Simulation summary

monoclinic TlInTiF₆ (space group Cm, no. 8), neutral V_{F} (site 1 of 4), 36-atom cell, from the pure elements by r2SCAN meta-GGA → formation energy 5.0 eV
monoclinic B₆As₅Sb (space group Pm, no. 6), neutral V_{As} (site 1 of 5), 48-atom cell, from the pure elements by r2SCAN+D3(BJ)-ATM (remark: doubtful: it includes the strain energy of another functional's geometry) → formation energy 5.9 eV
trigonal TaMoS₃Se (space group P3̄m1, no. 164), neutral Se_{S} (site 3 of 3), 36-atom cell, from the pure elements by r2SCAN meta-GGA (remark: doubtful: it includes the strain energy of another functional's geometry) → formation energy 0.6 eV
orthorhombic Ba₄Ni (space group Fdd2, no. 43), neutral V_{Ba} (14-fold site), 30-atom cell, Ni-rich by DFT (PBEsol) → formation energy 1.8 eV
tetragonal MgLa₂Cu₃Zn₄ (space group P4̄m2, no. 115), neutral V_{Cu} (5-fold site), 30-atom cell, from the pure elements by OFR2 (remark: doubtful: it includes the strain energy of another functional's geometry) → formation energy 0.8 eV
tetragonal ordered Hf₀.₅Zr₀.₅Ga₃ (space group P4/mmm, no. 123), neutral Hf_{Ga} (next to 8 Ga and 4 Zr), 32-atom cell, from the pure elements by r2SCAN meta-GGA → formation energy 0.0 eV
tetragonal Sr₂MgCu₃As₄ (space group P4̄m2, no. 115), neutral V_{As} (site 1 of 3), 40-atom cell, from the pure elements by r2SCAN meta-GGA → formation energy 0.7 eV
cubic Ti₆PtIn (space group Pm3̄, no. 200), neutral Cᵢ, 32-atom cell, from the pure elements by HSE06 hybrid DFT (remark: doubtful: it includes the strain energy of another functional's geometry) → formation energy 0.7 eV
tetragonal Mg₃TaIr₄ (space group P4/mmm, no. 123), neutral Mg_{Ta}, 32-atom cell, from the pure elements by DFT (PBEsol) → formation energy 2.0 eV
tetragonal La₂PtZn₃Ga₄ (space group P4̄m2, no. 115), neutral Gaᵢ, 30-atom cell, from the pure elements by HSE06 hybrid DFT (remark: doubtful: it includes the strain energy of another functional's geometry) → formation energy 1.5 eV
IrRh3 (space group Pmmm), neutral Ir vacancy, 32-atom cell, Ir-rich by PET-MAD-S 1.6 (machine-learned potential) → formation energy 1.9 eV
rhombohedral La₂CuSi (space group R3m, no. 160), neutral V_{Si}, 32-atom cell, from the pure elements by HSE06 hybrid DFT (remark: doubtful: it includes the strain energy of another functional's geometry) → formation energy 2.5 eV